Computed values

Calculations on Al on Hf's site next to C on O's site in HfZrO4 (space group Pc) (polar orthorhombic phase, Hf and Zr in alternate (001) planes, charge 0, spin 1/2, on the O site with 2 Hf and 1 Zr at a mean 2.11 Å, about C1 symmetry, nucleus: Zr with 7 O at 2.09 to 2.26 Å, 3.15 Å from the atom with the most spin) with PBEsol on HSE06 geometries (remark: the isotropic part is numerically unsure by about 3 MHz; the isotropic part lacks core polarization) yield an isotropic ⁹¹Zr hyperfine coupling a of -15.3 MHz.